Calculated properties

Q: What does a hydrogen-like model (on r²SCAN's band mass) give for N-site Se in YSc5N6 (C2/m, No. 12) (remark: a hydrogen-like estimate)?
A: The depth of the defect donor level from the conduction band edge (HSE06 hybrid functional) is 0.00 eV and the HSE06 depth of the defect's deepest level from the nearer band edge is 0.00 eV.

Q: What does DFT-r2SCAN give for Ti5Sb3N (P63/mcm) (remark: the magnetic order is undecided)?
A: The magnetic moment is 0.06 Bohr magnetons per atom.

Q: What does DFT-r2SCAN give for Fe2TiO5 (C2/c, No. 15)?
A: The magnetic moment is 0.00 Bohr magnetons per atom.

Task: estimate the r²SCAN+rVV10 result for CdSnAsP (Cc, No. 9).
Answer: calculated Eg 0.37 eV

Task: estimate the DFT-r2SCAN result for TiVSiC (P-6m2, No. 187).
Answer: mean atomic volume 12.0 Å3/atom

Task: estimate the rev-vdW-DF2 result for BiSbTeSe2 (R3m, No. 160).
Answer: E_f -0.28 eV per atom

Q: What does DFT-r2SCAN give for LaPt2Al3 (P6/mmm)?
A: The E_f is -1.05 eV per atom.

Task: estimate the r²SCAN+rVV10 result for antiperovskite Na3OCl.
Answer: calculated Eg 2.72 eV

Task: estimate the DFT-r2SCAN result for Mg2FeIr5B2 (P4/mbm, No. 127).
Answer: B0 239 GPa

Q: What does r²SCAN (on a learned potential's structures, which DFT didn't relax again where its forces were small, with any size correction from that potential's own relaxations) give for SrTeO4 (Pbcn, No. 60) (ion: O, by: vacancy, directions: 3) (remark: here with no correction for the supercell's size)?
A: The activation barrier for oxygen vacancy migration in three dimensions is 3.11 eV.

Task: estimate the DFT-r2SCAN result for Ho2NiIn(170) (Cmcm, No. 63) (NM calculation).
Answer: electron work function 3.59 eV

Q: What does r²SCAN+rVV10 give for In15RhGe16Te48 (P312, No. 149)?
A: The mean atomic volume is 31.6 Å3/atom.